First-principles data

## InGa2BAs2P2 [Cm]
vdW-DF2 results
calculated bandgap: 0.31 eV

## Na2BaSiS4 [I-42m]
HSE06 hybrid DFT results
calculated bandgap: 3.97 eV

## ScInN2 [R-3m], at 9 GPa
r2SCAN meta-GGA results
calculated bandgap: 2.29 eV

## NaIrTe2 [P63/mmc], -1.5% biaxial strain in the (0001) plane
PBE0 results
calculated bandgap: 1.63 eV